First-principles data

According to transition-state theory on HSE06-D3(BJ)//r²SCAN+rVV10, the etch step (*Si)2(*SiH)Si(NH2) + HF(g) → (*Si)2SiF(NH2) + *SiH2 (HF breaking the Si-Si dimer bond) on Si(100)-(2×1), with one NH2 and one H on each dimer, and every NH2 on the same side of the row (1.18 nm² cell) (remark: r2SCAN+rVV10 missed its lab check on barriers; a higher saddle may lie on the way) has a log10 of the rate of crossing the barrier in s⁻¹ (from the gas at 1 Torr, per free site, 250 °C) of -7.2, a log10 of the rate of crossing the barrier in s⁻¹ (from the gas at 1 Torr, per free site, 600 °C) of -2.8, a log10 of the rate constant of crossing the barrier in s⁻¹ (from the adsorbed state, 25 °C) of -16.6, a log10 of the rate constant of crossing the barrier in s⁻¹ (from the adsorbed state, 250 °C) of -3.6 and a log10 of the rate constant of crossing the barrier in s⁻¹ (from the adsorbed state, 600 °C) of 3.4.
According to transition-state theory on HSE06-D3(BJ)//r²SCAN+rVV10, the etch step (*Ge)2(*GeH)Si(OH) + HBr(g) → (*Ge)2(*GeH)SiBr + H2O(g) (HBr replacing OH) on Si0.5Ge0.5(100) with Si–OH and Ge–H on every dimer, alternating between the two sides of the row (fourfold-coordinated Si, initially 1.66 Å from O and 2.39/2.39/2.46 Å from its Ge neighbors, 1.66 Å bond dissociates, 1.22 nm² simulation cell) (remark: r2SCAN+rVV10 missed its lab check on barriers; one random arrangement of the alloy) has a log10 of the rate of crossing the barrier in s⁻¹ (from the gas at 1 Torr, per free site, 25 °C) of -2.7, a log10 of the rate of crossing the barrier in s⁻¹ (from the gas at 1 Torr, per free site, 250 °C) of -0.7, a log10 of the rate of crossing the barrier in s⁻¹ (from the gas at 1 Torr, per free site, 600 °C) of 0.5, a log10 of the rate constant of crossing the barrier in s⁻¹ (from the adsorbed state, 25 °C) of 0.3, a log10 of the rate constant of crossing the barrier in s⁻¹ (from the adsorbed state, 250 °C) of 5.4 and a log10 of the rate constant of crossing the barrier in s⁻¹ (from the adsorbed state, 600 °C) of 8.1.
At the transition-state theory on r²SCAN+rVV10 level, the reaction O-MoCl4* + HCOOH → O-MoCl3(O2CH)* + HCl (co-reactant's ligand exchange; following O-H* + MoCl5 → O-MoCl4* + HCl; the grafted Mo is bonded to one O of the surface) on alpha-cristobalite SiO2 (101) surface, single silanol coverage 4.9 /nm² (cell cross-section 1.63 nm² parallel to the surface) (remark: this method missed its lab check on barriers; a lower path may exist) shows a log10 of the rate of crossing the barrier in s⁻¹ (from the gas at 1 Torr, per free site, 100 °C) of 2.3, a log10 of the rate of crossing the barrier in s⁻¹ (from the gas at 1 Torr, per free site, 200 °C) of 2.1, a log10 of the rate of crossing the barrier in s⁻¹ (from the gas at 1 Torr, per free site, 300 °C) of 2.0, a log10 of the rate of crossing the barrier in s⁻¹ (from the gas at 1 Torr, per free site, 400 °C) of 1.9, a log10 of the rate constant of crossing the barrier in s⁻¹ (from the adsorbed state, 100 °C) of 2.8 and a log10 of the rate constant of crossing the barrier in s⁻¹ (from the adsorbed state, 200 °C) of 5.0.
At the transition-state theory on HSE06-D3(BJ)//r²SCAN+rVV10 level, the etch step (*Ge)2(*GeCl)GeCl + H2O(g) → (*Ge)2GeCl(OH) + *GeHCl (H2O breaking the Ge-Ge dimer bond) on Cl/Ge(100)-(2×1) with Cl-Ge-Ge-Cl dimers (computational cell spanning 1.28 nm² in the surface plane) (remark: r2SCAN+rVV10 missed its lab check on barriers) shows a log10 of the rate of crossing the barrier in s⁻¹ (from the gas at 1 Torr, per free site, 25 °C) of -14.6, a log10 of the rate of crossing the barrier in s⁻¹ (from the gas at 1 Torr, per free site, 250 °C) of -7.6, a log10 of the rate of crossing the barrier in s⁻¹ (from the gas at 1 Torr, per free site, 600 °C) of -3.7, a log10 of the rate constant of crossing the barrier in s⁻¹ (from the adsorbed state, 25 °C) of -8.8, a log10 of the rate constant of crossing the barrier in s⁻¹ (from the adsorbed state, 250 °C) of 0.0 and a log10 of the rate constant of crossing the barrier in s⁻¹ (from the adsorbed state, 600 °C) of 4.6.
At the transition-state theory on rev-vdW-DF2//r²SCAN+rVV10 level, the etch step (*N)SiF3 + H2O(g) → *NH + SiF3(OH)(g) (H2O breaking the last Si-N back bond; once the site has reacted with 2 HF) on (0001) face of beta-Si3N4 carrying 6.0 OH and 6.0 NH groups per square nanometer (computational cell spanning 1.50 nm² in the surface plane) (remark: r2SCAN+rVV10 missed its lab check on barriers; the surface is metastable, as it has a lower form) shows a log10 of the rate of crossing the barrier in s⁻¹ (from the gas at 1 Torr, per free site, 25 °C) of -12.4, a log10 of the rate of crossing the barrier in s⁻¹ (from the gas at 1 Torr, per free site, 250 °C) of -6.5, a log10 of the rate of crossing the barrier in s⁻¹ (from the gas at 1 Torr, per free site, 600 °C) of -3.2, a log10 of the rate constant of crossing the barrier in s⁻¹ (from the adsorbed state, 25 °C) of -10.6, a log10 of the rate constant of crossing the barrier in s⁻¹ (from the adsorbed state, 250 °C) of -1.0 and a log10 of the rate constant of crossing the barrier in s⁻¹ (from the adsorbed state, 600 °C) of 4.0.